Simulation summary

parallel bilayer of Bi2SeTe2 in AbCaB AbCaB stacking, sites lettered from the bottom, anions in capitals / DFT-LDA (remark: not checked against measurements) / energy relative to AbCaB CaBcA stacking: 54.48 meV per unit cell / interlayer spacing between the facing atomic planes: 2.966 Å / interlayer shear mode of rigid layers: 9.5 cm-1 / interlayer breathing mode of rigid layers: 20.8 cm-1
parallel bilayer of Bi2Te3 in AbCaB BcAbC stacking, sites lettered from the bottom, anions in capitals / HSE06-D3(BJ) on r2SCAN+rVV10 geometries (remark: not checked against measurements; sensitive to the layer spacing, which this method didn't relax) / energy relative to AbCaB CaBcA stacking: 266.83 meV per unit cell